CaPb2BiAuS5 [Cm] by HSE06 with spin-orbit coupling -> HSE06+SOC band gap 1.05 eV, HSE06 spin-splitting energy ΔE at the VBM 75 meV, CBM spin splitting (HSE06) 186 meV, HSE06 k-linear spin-splitting coefficient at the CBM 1.36 eV Å, relative weight of the Rashba component in the HSE06 conduction-band-edge spin texture 79 %, HSE06 single-axis weight of the spin polarisation at the bottom of the conduction band 79 %
Th2Hf2P2O5 [I4/mmm] by DFT-HSE06 -> calculated band gap 0.64 eV
Bi2SeS2 [Pnma] by DFT-r2SCAN -> volume 27.1 Å^3/atom
InSi2AsSe6 [P-31c] by r2SCAN+rVV10 -> volume 24.4 Å^3/atom
Na4Li2GeSbS2 [I4/mmm] by DFT-r2SCAN -> polarization contrast in reflectance at 633 nm 57 points
HfCoAs [F-43m] by r2SCAN with the gap of HSE06, with independent particles -> k (film, λ = 365 nm) 2.30, n (film, λ = 365 nm) 4.31
rock-salt barium oxide by DFT-r2SCAN -> total magnetic moment per atom 0.00 μ_B/atom
calcium lutetium tantalum nitride CaLuTaN3 [C2/m] by DFT-HSE06 -> total magnetic moment per atom 0.00 μ_B/atom
HgGeTe [P3m1] by r2SCAN, with independent particles -> k (film, λ = 193 nm) 1.60, n (film, λ = 193 nm) 0.74, film thickness required to reach an optical density of 3 at 193 nm 72 nm
lanthanum titanium oxide La14Ti12O45 [P-3] by r2SCANh -> volume 12.3 Å^3/atom
BaPd2Al2 intermetallic [P4/nmm], (103) slab by DFT-r2SCAN -> electron work function 3.25 eV
tungsten oxide W3O8 [Cmmm] by DFT-r2SCAN -> incompressibility 240 GPa
chromium monotelluride (CrTe) [R-3m] by DFT-r2SCAN -> D_calc 6.28 g/cc, energy relative to competing phases 34 meV atom⁻¹, E_coh 3.24 eV/atom, N(E_F) 0.36 per eV per atom
Cd4GeTeS5 [Cc], temperature: 300 by Boltzmann equation in r2SCAN -> lattice thermal conductivity (κ_xx + κ_yy + κ_zz)/3 at 300 K (r2SCAN, BTE) 1.68 W/m·K, smallest principal value of the lattice thermal conductivity tensor at 300 K from the Boltzmann transport equation with r²SCAN 1.48 W/m·K, κ_L,max/κ_L,min at 300 K (r2SCAN, BTE) 1.28, mean relative phonon linewidth at 300 K (r2SCAN) 2.6 %, off-diagonal share of κ_lat at 300 K with the r2SCAN meta-GGA 6.00 %
hafnium titanium tin oxide Hf3TiSn4O12 [R-3] by DFT-HSE06 -> calculated band gap 2.60 eV
indium gallium protactinium nitride In3GaPa12N24 [Cm] by DFT-r2SCAN -> formation enthalpy -1.54 eV/atom
CdSb2 [I4122] by DFT-r2SCAN -> electron-phonon coupling strength calculated with r2SCAN at a hole concentration of 0.1 per atom 0.90, ω_log (r2SCAN, 0.1 holes/atom) 6.6 meV, superconducting critical temperature T_c at a hole doping of 0.1 per atom (anisotropic theory, r2SCAN) 4.4 K, r2SCAN-calculated critical temperature for superconductivity at a hole doping level of 0.1 per atom 4.3 K
rhombohedral perovskite cesium germanium trichloride, carriers: holes by DFT-HSE06 -> HSE06 hole effective mass along the lightest direction 0.23 m_e, HSE06-calculated hole mass m_h along the highest-mass direction 0.26 m_e, assured hole density-of-states effective mass (HSE06) 0.24 m_e, valence-band N_v*K* at the HSE06 level 1.0, assured HSE06 complexity factor for holes 1.0, min[E_VB1(k) − E_VB2(k)] for the top two valence bands near the VBM (HSE06) 2.95 eV
monoclinic WO2 [P21/c] by r2SCAN+U -> maximum on-site magnetic moment 0.64 μ_B, μ_0M_s 0.00 T, ferromagnetic stabilization energy relative to the lowest competing magnetic order -46 meV per magnetic atom
KGa5SnAsP5 [P3m1] by DFT-HSE06 -> volume 22.7 Å^3/atom
nickel oxide Ni13O14 [R-3] by DFT-r2SCAN -> D_calc 6.63 g/cc, energy relative to competing phases 35 meV atom⁻¹, E_coh 4.84 eV/atom, N(E_F) 0.29 per eV per atom
Ta9Ir8AuGa2Ge7 [I-4m2] by DFT-HSE06 -> calculated band gap 1.55 eV
titanium tantalum oxide Ti2Ta2O9 [Cmmm] by DFT-HSE06 -> calculated band gap 3.13 eV
BiSb7O19 [Pc], temperature: 300, mass of: Bi, mass: 27.0 by Boltzmann equation in r2SCAN, with Bi's mass set to 27 -> mean relative phonon linewidth at 300 K (BTE, r2SCAN, one element's mass changed) 1.63 %, wave-like tunneling fraction of the lattice thermal conductivity at 300 K from the Boltzmann transport equation in r2SCAN with the mass of one element altered 11.99 %, r2SCAN BTE 4ph share of heat-carrying phonon scattering at T = 300 K with mass substitution on one element 11.5 %, phonon mean free path at 50% cumulative lattice thermal conductivity at 300 K (BTE, r2SCAN, one element's mass changed) 29.7 nm
Ca2La2Ag2Se3S3(123) surface [Pmn21] by DFT-r2SCAN -> surface energy σ 0.67 J/m2
Cs2ZnAlAs2I [I-4m2] by DFT-r2SCAN -> formation enthalpy -0.94 eV/atom
ScMn2Co4Ga intermetallic [P4/mmm] by revTPSS (remark: the magnetic order is undecided) -> total magnetic moment per atom 1.05 μ_B/atom
calcium hafnium tin nitride Ca2HfSnN4 [R-3m] by r2SCAN+rVV10 -> modulus of rigidity (G) 125 GPa, elastic modulus (E) 302 GPa
YAl [Cmcm] by DFT-r2SCAN -> D_calc 3.88 g/cc, energy relative to competing phases 13 meV atom⁻¹, E_coh 4.32 eV/atom, N(E_F) 0.63 per eV per atom; vs expt.: density 3.921 g/cm³ (X-ray density)
Li5Ga2Al2 [P-3m1], spin-orbit: if heavy by DFT-r2SCAN -> r2SCAN square-wire resistivity ρ (w = 8 nm, T = 300 K, any SOC correction included) 33.2 uOhm cm
sodium hexafluorochromate(III) (Na3CrF6) [R-3] by DFT-HSE06 -> calculated smallest direct gap 6.05 eV, D_calc 2.90 g/cc, energy relative to competing phases -41 meV atom⁻¹
SrFe2O4 [Pnma] by DFT-r2SCAN -> modulus of rigidity (G) 84 GPa, elastic modulus (E) 217 GPa